monoclinic Li₂SnS₃ in C2/c / r²SCAN / vibrational free energy F_vib at T = 50 K: 38 meV per atom / vibrational free energy F_vib at T = 100 K: 36 meV per atom / vibrational free energy F_vib at T = 200 K: 21 meV per atom / vibrational free energy F_vib at T = 298 K: -3 meV per atom / vibrational free energy F_vib at T = 600 K: -120 meV per atom / vibrational free energy F_vib at T = 1000 K: -335 meV per atom
BaSe2O5 in P21/c / r²SCAN / vibrational free energy F_vib at T = 50 K: 59 meV per atom / vibrational free energy F_vib at T = 100 K: 56 meV per atom / vibrational free energy F_vib at T = 200 K: 41 meV per atom / vibrational free energy F_vib at T = 298 K: 18 meV per atom / vibrational free energy F_vib at T = 600 K: -90 meV per atom / vibrational free energy F_vib at T = 1000 K: -288 meV per atom
rhombohedral IrSF in R3m / r²SCAN+rVV10 / vibrational free energy F_vib at T = 50 K: 49 meV per atom / vibrational free energy F_vib at T = 100 K: 46 meV per atom / vibrational free energy F_vib at T = 200 K: 34 meV per atom / vibrational free energy F_vib at T = 298 K: 12 meV per atom / vibrational free energy F_vib at T = 600 K: -93 meV per atom / vibrational free energy F_vib at T = 1000 K: -291 meV per atom
rhombohedral La₂ZnCoO₆ in R-3 / r²SCAN+U / vibrational free energy F_vib at T = 50 K: 57 meV per atom / vibrational free energy F_vib at T = 100 K: 56 meV per atom / vibrational free energy F_vib at T = 200 K: 45 meV per atom / vibrational free energy F_vib at T = 298 K: 26 meV per atom / vibrational free energy F_vib at T = 600 K: -70 meV per atom / vibrational free energy F_vib at T = 1000 K: -253 meV per atom
orthorhombic CaGeSe₂ in Pmn2₁ / r²SCAN+rVV10 / vibrational free energy F_vib at T = 50 K: 24 meV per atom / vibrational free energy F_vib at T = 100 K: 18 meV per atom / vibrational free energy F_vib at T = 200 K: -5 meV per atom / vibrational free energy F_vib at T = 298 K: -41 meV per atom / vibrational free energy F_vib at T = 600 K: -193 meV per atom / vibrational free energy F_vib at T = 1000 K: -454 meV per atom
tetragonal Mg₂HgZnS₄ in I-42m / r²SCAN / vibrational free energy F_vib at T = 50 K: 39 meV per atom / vibrational free energy F_vib at T = 100 K: 35 meV per atom / vibrational free energy F_vib at T = 200 K: 18 meV per atom / vibrational free energy F_vib at T = 298 K: -9 meV per atom / vibrational free energy F_vib at T = 600 K: -134 meV per atom / vibrational free energy F_vib at T = 1000 K: -358 meV per atom
hexagonal gallium(III) sulfide / r²SCAN / vibrational free energy F_vib at T = 50 K: 42 meV per atom / vibrational free energy F_vib at T = 100 K: 39 meV per atom / vibrational free energy F_vib at T = 200 K: 24 meV per atom / vibrational free energy F_vib at T = 298 K: -1 meV per atom / vibrational free energy F_vib at T = 600 K: -118 meV per atom / vibrational free energy F_vib at T = 1000 K: -331 meV per atom
monoclinic La₂NiAlO₆ in C2/m / r²SCAN+U / vibrational free energy F_vib at T = 50 K: 63 meV per atom / vibrational free energy F_vib at T = 100 K: 61 meV per atom / vibrational free energy F_vib at T = 200 K: 52 meV per atom / vibrational free energy F_vib at T = 298 K: 35 meV per atom / vibrational free energy F_vib at T = 600 K: -53 meV per atom / vibrational free energy F_vib at T = 1000 K: -226 meV per atom